Within rev-vdW-DF2, Nb₂Co₅NiAl₄ (space group I4/mmm) (remark: doubtful: it includes the strain energy of another functional's geometry) is found to have a formation energy from the elements of -0.48 eV/atom.

Pb3Zn2STe4 (space group R3m) was studied in optPBE-vdW, where its formation energy from the elements equals -0.36 eV/atom.